Fe3CoZr2O8 in C2/c, #15 by PBE+U -> volume per atom 12.5 Å3/atom
ordered Si0.5Ge0.5 in P-3m1, #164, under biaxial strain of +2.4% in the (11-20) plane by DFT-LDA -> E_strained − E_unstrained 13.82 meV atom⁻¹, average in-plane stress (tensile positive) 4.374 GPa